Simulation summary

RPBE//rev-vdW-DF2 run on dissociation of adsorbed NH3 into adsorbed NH2 and H on CH2CHCH2-precovered Rh(111) (2.0 CH2CHCH2 per nm²), surface cell area 1.01 nm² finished: transition-state energy relative to the adsorbed reactant = 1.39 eV, reverse E_a relative to isolated adsorbed products = 1.19 eV, TS energy vs. gas-phase reactant = 1.04 eV, transition-state destabilization relative to the clean surface, both energies referenced to the gas (positive = less stable) = 0.11 eV
DFT-PBEsol run on Ruddlesden-Popper Sr3Ti2O7 with 2 Sn for Ti in 2 formula units, lowest arrangement found, stress-free, space group P21/m, the ideal Ruddlesden-Popper cell's axes a ≤ b (remark: not checked against measurements) finished: lattice parameter along the a axis = 3.983 Å, b = 3.983 Å, unit-cell edge length c = 20.306 Å, unit-cell volume per formula unit (V/Z) = 161.10 Å3, ⟨B–X–B⟩ angle (B = octahedral cation, X = bridging anion) = 168.5 deg, largest departure of a unit-cell angle from 90° = 0.6 deg
RPBE + Boltzmann transport with electron-phonon scattering run on trigonal BaSi2 (P-3m1) (remark: the same calculation in r2SCAN missed its lab check on Hall coefficients for a constant mean free path) finished: low-field Hall coefficient R_0 for H ∥ a at T = 295 K = -3.74 ×10⁻¹⁰ m³/C, ordinary Hall resistivity per unit field ρ_H/B at 295 K for weak B along c (negative for electron-like conduction) = -5.77 ×10⁻¹⁰ m³/C, orientationally averaged weak-field ordinary Hall coefficient at 295 K = -4.41 ×10⁻¹⁰ m³/C, μ_Hall (295 K, e-ph scattering only, from direction-averaged quantities) = 13 cm²/Vs
scalar-relativistic r2SCAN run on an isolated pair of neutral Cs and Re atoms, lowest electronic state found, classical scattering by the repulsive part of the potential, Cs striking Re at rest, by laboratory energy (remark: not checked against measurements) finished: S_n(E = 171 eV) = 486 eV Å², S_n(E = 514 eV) = 952 eV Å², S_n(E = 1714 eV) = 1830 eV Å², S_n(E = 5141 eV) = 3080 eV Å²